First-principles data

We ran r²SCAN+U on Hg2WO4 (space group C2/c) and found that its volume is 16.4 Å³/atom.

When Ga2Li2Te3 (space group C2/m, monoclinic) is calculated with r²SCAN+D4, the net magnetic moment is 0.00 μB/atom.

We ran r²SCAN+rVV10 on Rb2LiIrBr6 (space group Fm-3m) and found that its net magnetic moment is 0.00 μB/atom.

We ran derived from diffusion Monte Carlo on cohesion (with LDA's fixed nodes, against r²SCAN) on ScNaSe2 (space group R-3m, rhombohedral) and found that its lowering of the cohesive energy by diffusion Monte Carlo is 0.07 eV per atom.